Compound & Symmetry & Method & Result \\
\hline
orthorhombic K2CsI2Br & Immm, orthorhombic & r2SCAN & hole conductivity effective mass (directional harmonic mean) 1.271 m_0 \\
trigonal HfSTe & P-3m1, trigonal & LDA & average DOS within approximately ±0.2 eV of the Fermi level 0.295 states/eV per atom \\